{"compound": "amorphous HfO₂ surface with an OH density of 6.7 nm⁻²", "system": "tetrakis(dimethylamido)hafnium adsorbed on a full inhibitor layer of imidazole (bound by imidazole + OH* → C3H3N2* + H2O; 3.3 per nm²), 1.19 nm² cell", "method": "transition-state theory on r²SCAN+rVV10", "remark": "not checked against measurements; one patch of a glass that a learned potential made; with estimated vibrations", "Arrhenius activation energy for molecular desorption (250 °C) [eV]": 1.38, "log10(A_des / s⁻¹) for molecular desorption at 250 °C": 21.7, "common logarithm of k_des in s⁻¹ for the molecularly adsorbed species leaving intact at 150 °C": 5.2, "common logarithm of k_des in s⁻¹ for the molecularly adsorbed species leaving intact at 250 °C": 8.4, "common logarithm of k_des in s⁻¹ for the molecularly adsorbed species leaving intact at 350 °C": 10.5}
{"compound": "amorphous SiO₂ surface with an OH density of 4.1 nm⁻²", "system": "(cyclopentadienyl)tris(dimethylamido)hafnium adsorbed on a full inhibitor layer of octylphosphonic acid (bound by OctPO3H2 + OH* → PC8H18O3* + H2O; 4.1 per nm²), less one molecule per cell,, 1.45 nm² cell", "method": "transition-state theory on rev-vdW-DF2//r²SCAN+rVV10", "remark": "not checked against measurements; one patch of a glass that a learned potential made; the reference layer relaxed to a lower form; the slab has a lower form; with estimated vibrations", "Arrhenius activation energy for molecular desorption (250 °C) [eV]": 0.67, "common logarithm of k_des in s⁻¹ for the molecularly adsorbed species leaving intact at 150 °C": 11.1, "common logarithm of k_des in s⁻¹ for the molecularly adsorbed species leaving intact at 250 °C": 12.7}
{"compound": "W(110) (clean surface)", "system": "MoOCl4 adsorbed on a full inhibitor layer of aniline (bound by aniline → C6H6N* + ½ H2; 2.7 per nm²), 1.48 nm² cell", "method": "transition-state theory on rev-vdW-DF2//r²SCAN+rVV10", "remark": "not checked against measurements; the inhibitors move aside, over an unknown barrier; with estimated vibrations", "Arrhenius activation energy for molecular desorption (400 °C) [eV]": 2.67, "common logarithm of k_des in s⁻¹ for the molecularly adsorbed species leaving intact at 250 °C": -7.8, "common logarithm of k_des in s⁻¹ for the molecularly adsorbed species leaving intact at 400 °C": -2.0, "common logarithm of k_des in s⁻¹ for the molecularly adsorbed species leaving intact at 550 °C": 1.6}
{"compound": "pristine (100) surface of TiN", "system": "tricarbonyl(trimethylenemethane)ruthenium adsorbed on a full inhibitor layer of diethyl sulfide (bound by Et2S → C2H5S* + C2H5*; 2.2 per nm²), less one molecule per cell,, 1.78 nm² cell", "method": "transition-state theory on rev-vdW-DF2//r²SCAN+rVV10", "remark": "not checked against measurements; with estimated vibrations", "Arrhenius activation energy for molecular desorption (250 °C) [eV]": 0.91, "common logarithm of k_des in s⁻¹ for the molecularly adsorbed species leaving intact at 150 °C": 8.5, "common logarithm of k_des in s⁻¹ for the molecularly adsorbed species leaving intact at 250 °C": 10.6, "common logarithm of k_des in s⁻¹ for the molecularly adsorbed species leaving intact at 350 °C": 12.0}